First-principles data

According to LAK on r2SCAN geometries, a Ga atom (bonded to 4 O; 3.85 Å from the defect) at an O vacancy (charge 0; the missing O was bonded to 1 In, 1 Ga and 2 Zn; nearest metals Zn at 1.6 Å, In at 1.9 Å, Zn at 2.3 Å, Ga at 2.5 Å and Zn at 3.2 Å) in amorphous InGaZnO_x (In/Ga/Zn molar ratio 1/1/2) (remark: such values missed their lab check; a learned potential made the glass; it may ionize in a larger cell; includes a lasting rearrangement of the glass) has a ⁷¹Ga quadrupole coupling C_Q (eQV_zz/h) of 12.2 MHz.

At the r2SCAN with semicore states level, a Ga atom (bonded to 4 O at 1.83 to 1.90 Å) in a-InGaZnO₄ obtained at a quenching rate of 270 K ps⁻¹ (defect-free, quenched sample 1) (remark: such values missed their lab check; a learned potential made the glass) shows a ⁷¹Ga quadrupole coupling C_Q (eQV_zz/h) of 33.2 MHz.

At the LAK on r2SCAN geometries level, a Ga atom (bonded to 4 O; 3.76 Å from the defect) at an O vacancy holding one H (charge +1; as H on metal; the missing O was bonded to 2 In, 1 Ga and 1 Zn; nearest metals In at 1.8 Å, Zn at 2.2 Å, Ga at 2.2 Å, In at 2.5 Å and Zn at 3.4 Å) in amorphous InGaZnO_x (In/Ga/Zn molar ratio 1/3/6) (remark: such values missed their lab check; a learned potential made the glass; includes a lasting rearrangement of the glass) shows a ⁷¹Ga quadrupole coupling C_Q (eQV_zz/h) of 18.5 MHz.

According to HSE06 on r2SCAN geometries, a Ga atom (bonded to 5 O; 3.30 Å from the defect) at interstitial H (charge -1; as H on metal; nearest metals In at 1.8 Å, Ga at 2.1 Å, In at 2.3 Å, Ga at 3.3 Å and In at 3.4 Å) in amorphous oxide of In and Ga in the atomic ratio 1:1 (remark: such values missed their lab check; a learned potential made the glass; usually not the lowest form at this charge) has a ⁷¹Ga quadrupole coupling C_Q (eQV_zz/h) of 17.3 MHz.

At the HSE06 on r2SCAN geometries level, a Ga atom (neighbours O at 1.81, 1.83, 1.86 and 1.98 Å; nearest metal Zn at 2.98 Å; 2.7 Å from the defect) at interstitial H (charge +1; as a hydroxyl; nearest metals Zn at 2.4 Å, Zn at 2.4 Å, Zn at 2.5 Å, Ga at 2.6 Å and Ga at 2.7 Å) in amorphous oxide of Ga and Zn in the atomic ratio 1:1 (remark: such values missed their lab check; a learned potential made the glass; includes a lasting rearrangement of the glass) shows a ⁷¹Ga quadrupole coupling C_Q (eQV_zz/h) of 25.9 MHz and a η_Q of 0.74.

At the LAK on r2SCAN geometries level, a Ga atom (bonded to 4 O at 1.82 to 1.88 Å) (the lower in coupling of 2 such) in amorphous oxide of Ga and Zn in the atomic ratio 5:1 (defect-free, quenched sample 1) (remark: such values missed their lab check; a learned potential made the glass) shows a ⁷¹Ga quadrupole coupling C_Q (eQV_zz/h) of 11.4 MHz.

According to HSE06 on r2SCAN geometries, a Ga atom (bonded to 4 O at 1.84 to 1.86 Å) in amorphous InGaZnO_x (In/Ga/Zn molar ratio 1/2/1) (defect-free, quenched sample 3) (remark: such values missed their lab check; a learned potential made the glass) has a ⁷¹Ga quadrupole coupling C_Q (eQV_zz/h) of 10.9 MHz.

At the DFT (r2SCAN) level, a Ga atom (bonded to 4 O at 1.81 to 1.93 Å) in amorphous InGaZnO_x (In/Ga/Zn molar ratio 2/2/1) (defect-free, quenched sample 1) (remark: such values missed their lab check; a learned potential made the glass) shows a ⁷¹Ga quadrupole coupling C_Q (eQV_zz/h) of 23.8 MHz and a η_Q of 0.64.

At the DFT (r2SCAN) level, a Ga atom (bonded to 5 O at 1.85 to 2.28 Å) in amorphous InGaZnO_x (In/Ga/Zn molar ratio 2/1/1) (defect-free, quenched sample 4) (remark: such values missed their lab check; a learned potential made the glass) shows a ⁷¹Ga quadrupole coupling C_Q (eQV_zz/h) of 24.0 MHz and a η_Q of 0.41.

At the DFT (r2SCAN) level, a Ga atom (bonded to 4 O; 2.83 Å from the defect) at an O vacancy (charge +2; the missing O was bonded to 3 Ga; nearest metals Ga at 2.6 Å, Ga at 2.8 Å, Ga at 2.8 Å, Ga at 3.0 Å and Ga at 3.2 Å) in amorphous Ga₂O₃ (remark: such values missed their lab check; a learned potential made the glass) shows a ⁷¹Ga quadrupole coupling C_Q (eQV_zz/h) of -17.7 MHz and a η_Q of 0.21.

According to DFT (r2SCAN), a Ga atom (bonded to 5 O; 3.70 Å from the defect) at interstitial H (charge -1; as H on metal; nearest metals In at 1.8 Å, In at 2.2 Å, Zn at 2.4 Å, In at 2.5 Å and In at 3.1 Å) in amorphous InGaZnO_x (In/Ga/Zn molar ratio 4/2/3) (remark: such values missed their lab check; a learned potential made the glass; usually not the lowest form at this charge) has a ⁷¹Ga quadrupole coupling C_Q (eQV_zz/h) of -20.5 MHz and a η_Q of 0.15.

At the DFT (r2SCAN) level, a Ga atom (bonded to 4 O; 3.32 Å from the defect) at an O vacancy (charge 0; the missing O was bonded to 1 In and 2 Ga; nearest metals Ga at 1.6 Å, Ga at 1.7 Å, In at 2.0 Å, Ga at 3.0 Å and Ga at 3.3 Å) in amorphous InGaZnO_x (In/Ga/Zn molar ratio 1/4/1) (remark: such values missed their lab check; a learned potential made the glass) shows a ⁷¹Ga quadrupole coupling C_Q (eQV_zz/h) of -17.3 MHz and a η_Q of 0.41.